First-principles data

Q: What does rev-vdW-DF2 give for Ti(N(CH3)2)2(NH3)Cl2 adsorbed on N/Ti-terminated TiN(100)?
A: The minimum adsorbate–surface Ti–N distance is 2.02 Å, the nearest-neighbour distance from adsorbate Ti to surface Ti is 2.98 Å, the minimum adsorbate–surface N–Ti distance is 2.20 Å, the minimum adsorbate–surface Cl–Ti distance is 2.51 Å, the max. Ti-N bond length (adsorbate) is 2.30 Å and the carbon–nitrogen bond length in the adsorbate is 1.47 Å.